With r2SCAN meta-GGA, we obtain for GeIrTa in #62 a cell volume per atom of 15.5 Å³ per atom.
Calculations on the ClHYZr (11-20) surface in #160 (7.0 Å slab) with WC (remark: doubtful: it includes the strain energy of another functional's geometry) yield a surface formation energy of 0.75 J m⁻².
With DFT (PBEsol), we obtain for In2MnO6Zn in #146 a maximum spin magnetic moment on a single atom of 2.535 Bohr magnetons.
Calculations on a neutral Fe interstitial in Ba3Fe3Si2TaO14 in P321 (46-atom cell, from the pure elements) with HSE06 hybrid DFT (remark: not the ground state; doubtful: it includes the strain energy of another functional's geometry) yield a formation energy E_f of 1.16 eV.
Calculations on Ca2MnIr4P3 in P-4m2 with PET-OMat-S (machine-learned potential) (remark: not the ground state) yield a G_VRH of 64.73 GPa, an isotropic Young's modulus in the Voigt–Reuss–Hill (VRH) scheme of 169.4 GPa, a c11 of 226.3 GPa, a c12 of 130.6 GPa, a c13 of 104.2 GPa and a c33 of 204.6 GPa.
Calculations on W3Se4STe in P1 with LC-ωPBE yield a calculated bandgap energy of 5.31 eV.
Calculations on BiPTe3 in C2/m with rev-vdW-DF2 yield a ΔHf of 0.00 eV atom⁻¹.
With HSE06 hybrid DFT, we obtain for the point defect Al_Zr (q = 0) in Al2GaZr in #139 (36-atom cell, chemical potentials of the pure elements) (remark: doubtful: it includes the strain energy of another functional's geometry) a formation energy E_f of 3.15 eV.
With DFT-LDA, we obtain for the point defect Pt_Sn in S2Se2SnZr in #12 (1 of 6 replaced) (remark: doubtful: it includes the strain energy of another functional's geometry) a substitutional energy of 0.15 eV.
With r2SCAN meta-GGA, we obtain for the point defect Pt_Ag in AgCa2In in #225 (1 of 8 replaced) a unit-cell edge length a of 7.505 angstrom, an avg. dopant–NN distance (8 neighbors) of 3.141 angstrom and a volume change per atom of -1.317 %.
Calculations on the point defect Ti_Hf (8-fold site) in Ge3Hf5 in #193 (Ti doping level: 10%) with MS0 yield a density of states within about 0.4 eV of the Fermi energy of 0.484 states/eV per atom.
Calculations on the point defect Ag_Ge in alpha-germanium(II) telluride in #160 (1 of 16 replaced) with PET-OMat-S (machine-learned potential) yield a substitutional energy of 0.08 eV.
Calculations on P substituting for Ge in MgLa2GeO6 in R-3 (1 in 4) with r2SCAN meta-GGA yield a unit-cell edge length a of 5.473 angstrom, a c-axis length of 13.32 angstrom, an avg. dopant–NN distance (6 neighbors) of 1.733 angstrom and a volume change per atom of -1.812 %.
Calculations on Te substituting for S (site 1 of 3) in BeLa3AlS7 in P63 (1 in 28) with PET-OMat-S (machine-learned potential) yield a substitutional energy of 1.55 eV.
Calculations on Zr4Ta2C5 in C2/m with MACE-MPA-0 (machine-learned potential) yield a G_VRH of 148.1 GPa, an isotropic Young's modulus in the Voigt–Reuss–Hill (VRH) scheme of 366.2 GPa, a Poisson's ratio (Voigt–Reuss–Hill average) of 0.236, a vL (polycrystal) of 6.964 km/s, a transverse wave speed cT in a polycrystalline solid of 4.092 km/s and an elastic Debye temperature θD of 568.1 K.
With r2SCAN meta-GGA, we obtain for TaV2Ni in Ama2 a density of 10.30 g/cm^3, an average nearest-neighbor distance ⟨dNN⟩ of 2.456 angstrom, a unit-cell edge length a of 4.747 angstrom, a lattice parameter b of 6.837 angstrom, a c-axis length of 6.787 angstrom and an average nearest-neighbor distance around Ta (CN = 14) of 2.793 angstrom.
Calculations on Ag3In6Sr2 in #189 with HSE06 hybrid DFT yield a calculated bandgap energy of 0.00 eV.
Calculations on the point defect W_Mo in Al12Mo in #204 (1 of 4 replaced) with r2SCAN meta-GGA yield a substitutional energy of 0.54 eV.
Calculations on AgInNi2 in #164 with r2SCAN meta-GGA yield a density of states within about 0.4 eV of the Fermi energy of 0.814 states/eV per atom.
With DFT (PBEsol), we obtain for the MoTa3 (100) surface in #51 (9.2 Å slab) an E_vac − EF of 4.78 eV.
With PET-OMat-S (machine-learned potential), we obtain for the point defect Zn_Fe in FePt3 in #123 (1 of 8 replaced) a substitutional energy of -0.64 eV.
With PBEsol+U, we obtain for the point defect Mg_i (q = 0) in CaMg2S3 in #164 (24 atoms/cell) (remark: doubtful: the moment doesn't fit the electron count, so bands are partly filled on this k-mesh) a net spin magnetisation per cell of 1.555 Bohr magnetons and a maximum spin magnetic moment on a single atom of 0.107 Bohr magnetons.
With MVS, we obtain for AsCaMg2P in #156 a calculated largest energy gap near the Fermi level of 1.994 eV and a calculated E_LUMO − E_HOMO of 1.994 eV.
With DFT (PBEsol), we obtain for the (100) surface plane of Ni2Si (dinickel silicide) in #129 (5.1 Å slab) an E_vac − EF of 4.78 eV. Experimentally, Ni2Si (Pnma) has a work function of 4.9 eV.